Task: estimate the RPBE result for the N–vacancy complex in cobalt metal (P63/mmc, #194) (ferromagnetic, equilibrium vacancy concentration, NH3 and H2 at 1 bar each, assuming no compound formation) (remark: not checked against measurements).
Answer: common logarithm of the equilibrium N-to-host atom ratio in solid solution at 100 °C -34.6, common logarithm of the equilibrium N-to-host atom ratio in solid solution at 400 °C -18.2 and common logarithm of the equilibrium N-to-host atom ratio in solid solution at 800 °C -10.5